First-principles data

| compound | functional | remark | result | experiment |
|---|---|---|---|---|
| Ni(111)/tetragonal zirconia-type ZrO2(001) | r²SCAN+rVV10 | this method failed a lab check: a work of adhesion's change between two substrates | work of separation (WoS) 1.44 J/m^2; work of adhesion (limited to the metal's work of cohesion) 1.44 J/m^2; contact angle 115 deg | Ni on ZrO2: work of adhesion 0.9 J/m² (liquid metal) |
| Fe(110) on top of KNbO3(010) | r²SCAN+rVV10 | this method failed a lab check: work of separation | work of interfacial separation 1.61 J/m^2 | - |
| FeAl6(100) on top of Na3OCl(110) | r²SCAN+rVV10 | this method failed a lab check: work of separation | work of interfacial separation 1.57 J/m^2 | - |
| IrGe(011) on top of Pd(111) | r²SCAN+rVV10 | - | work of interfacial separation 3.26 J/m^2; minimum interfacial distance 2.30 Å; junction contact potential -0.545 eV | - |
| R-3m RbTmS2(10-14) on P21/c As2S3(010) | r²SCAN+rVV10 | - | work of interfacial separation 0.378 J/m^2; minimum interfacial distance 3.16 Å; interface dipole Δ -0.828 eV | - |
| HfIr3(110) on top of LaN(100), coincidence cell 2 | r²SCAN+rVV10 | this method failed a lab check: work of separation | work of interfacial separation 3.51 J/m^2 | - |
| Ti2N(110) on top of cubic TaN(100), coincidence cell 2 | r²SCAN+rVV10 | - | work of interfacial separation 4.04 J/m^2; minimum interfacial distance 1.96 Å; junction contact potential 0.155 eV | - |
| ZrGeTe4(010) on top of SrIn2P2(0001) | r²SCAN+rVV10 | - | work of interfacial separation 0.632 J/m^2; minimum interfacial distance 2.79 Å; interface dipole Δ 0.330 eV | - |
| YMg(110) on top of TbMg(110) | r²SCAN+rVV10 | - | work of interfacial separation 2.26 J/m^2; minimum interfacial distance 3.28 Å; junction contact potential 0.0533 eV | - |
| cubic CsPbBr3(100) on top of tetragonal BaTiO3(100) | r²SCAN+rVV10 | - | work of interfacial separation 1.05 J/m^2; minimum interfacial distance 2.72 Å; interface dipole Δ 0.330 eV | - |
| P4/nmm LaOCl(001) on Pm-3m KMgF3(100) | r²SCAN+rVV10 | - | work of interfacial separation 0.447 J/m^2; minimum interfacial distance 2.63 Å; interface dipole Δ -0.549 eV | - |
| Hf(0001) on top of YNi2(111) | r²SCAN+rVV10 | - | work of interfacial separation 3.27 J/m^2; minimum interfacial distance 2.52 Å; junction contact potential 0.773 eV | - |
| Ti8Se3(001) on top of Ga2AsP(100) [zincblende (110)] | r²SCAN+rVV10 | this method failed a lab check: work of separation | work of interfacial separation 2.05 J/m^2 | - |
| trigonal La2O3(0001) on top of Ba3V2O8(0001) | r²SCAN+rVV10 | - | work of interfacial separation 0.783 J/m^2; minimum interfacial distance 2.45 Å; interface dipole Δ 1.94 eV | - |
| Cr(110)/V-terminated V2AlC(0001) | r²SCAN+rVV10 | - | work of separation (WoS) 5.06 J/m^2; work of adhesion (limited to the metal's work of cohesion) 5.06 J/m^2; contact angle 52.0 deg; interfacial distance 2.25 Å | - |
| CuBS2(101) on top of SrO(100) | r²SCAN+rVV10 | - | work of interfacial separation 0.923 J/m^2; minimum interfacial distance 1.90 Å; interface dipole Δ 2.03 eV | - |
| Ba2ZnBi2(110) on top of Sb2Te2Se(0001) | r²SCAN+rVV10 | - | work of interfacial separation 0.408 J/m^2; minimum interfacial distance 3.38 Å; interface dipole Δ -1.45 eV | - |
| Ag(100) on top of Mg3Sb2(10-11) | r²SCAN+rVV10 | this method failed a lab check: work of separation | work of interfacial separation 1.03 J/m^2 | - |
| ScSi(001) on top of MoB2(10-14), coincidence cell 4 | r²SCAN+rVV10 | - | work of interfacial separation 2.52 J/m^2; minimum interfacial distance 2.05 Å; junction contact potential -1.14 eV | - |
| Fm-3m SrSe(100) on R-3c AlF3(01-12) | r²SCAN+rVV10 | - | work of interfacial separation 0.398 J/m^2; minimum interfacial distance 2.46 Å; interface dipole Δ -1.64 eV | - |
| Fm-3m NaBr(100) on F-43m AlSb(110) | r²SCAN+rVV10 | - | work of interfacial separation 0.289 J/m^2; minimum interfacial distance 2.58 Å; interface dipole Δ -1.37 eV | - |
| MgSe2(110) on top of RbCaF3(110), coincidence cell 3 | r²SCAN+rVV10 | - | work of interfacial separation 1.20 J/m^2; minimum interfacial distance 1.89 Å; interface dipole Δ 0.997 eV | - |
| Ta4N5(100) on top of α-W(110), coincidence cell 2 | r²SCAN+rVV10 | - | work of interfacial separation 3.94 J/m^2; minimum interfacial distance 2.14 Å; junction contact potential -1.53 eV | - |
| Cu(111) on top of Ag3AsS3(11-20) | r²SCAN+rVV10 | this method failed a lab check: work of separation | work of interfacial separation 1.47 J/m^2 | - |
| Ag2O3(010) on top of cubic CdSe(110) | r²SCAN+rVV10 | - | work of interfacial separation 2.28 J/m^2; minimum interfacial distance 1.65 Å; interface dipole Δ 0.449 eV | - |
| Nb5N6(10-10) on top of In(001), coincidence cell 2 | r²SCAN+rVV10 | - | work of interfacial separation 2.21 J/m^2; minimum interfacial distance 2.47 Å; junction contact potential -0.561 eV | - |
| Fm-3m Al(100) on Pa-3 PtP2(100) | r²SCAN+rVV10 | this method failed a lab check: work of separation | work of interfacial separation 2.58 J/m^2 | - |
| SrMoO4(101) on top of rhombohedral Al2O3(01-12) | r²SCAN+rVV10 | - | work of interfacial separation 0.913 J/m^2; minimum interfacial distance 1.89 Å; interface dipole Δ -2.07 eV | - |
| AuSn4(001) on top of Bi2O2Se(112) | r²SCAN+rVV10 | this method failed a lab check: work of separation | work of interfacial separation 0.754 J/m^2 | - |
| Zr(0001) on top of YB2(10-11) | r²SCAN+rVV10 | - | work of interfacial separation 3.12 J/m^2; minimum interfacial distance 2.45 Å; junction contact potential 1.10 eV | - |
| P4132 Nb3Al2C(110) on P63/mmc Ru(0001) | r²SCAN+rVV10 | - | work of interfacial separation 4.41 J/m^2; minimum interfacial distance 2.35 Å; junction contact potential -1.15 eV | - |
| CdBr2(0001) on top of BeTe(111)B | r²SCAN+rVV10 | - | work of interfacial separation 0.184 J/m^2; minimum interfacial distance 4.04 Å; interface dipole Δ -0.0235 eV | - |